Calculated properties

H_i in amorphous InGaZnO4 generated with a cooling rate of 270 K/ps, average over samples by r²SCAN + transition-state theory (remark: a learned potential made the glass; the activation energy is too high, to judge by measurements) -> log10 of the defect's diffusivity in cm²/s (at 100 °C, Fermi level at the conduction band minimum, with trapping at charge -1) -18.8, log10 of the defect's diffusivity in cm²/s (at 200 °C, Fermi level at the conduction band minimum, with trapping at charge -1) -15.1, log10 of the defect's diffusivity in cm²/s (at 300 °C, Fermi level at the conduction band minimum, with trapping at charge -1) -12.8, log10 of the defect's diffusivity in cm²/s (at 400 °C, Fermi level at the conduction band minimum, with trapping at charge -1) -11.1